{"compound": "RbLi2YCl6", "space_group": "R-3", "system": "(11-20) surface, 6.5 Å film", "method": "rev-vdW-DF2", "ionisation energy [eV]": 7.14}
{"compound": "Ba₂InPbP", "system": "(010) slab, about 10 Å thick (on the ordered crystal's own axes), with Al for the outermost In", "method": "PBEsol", "ionisation energy [eV]": 3.16}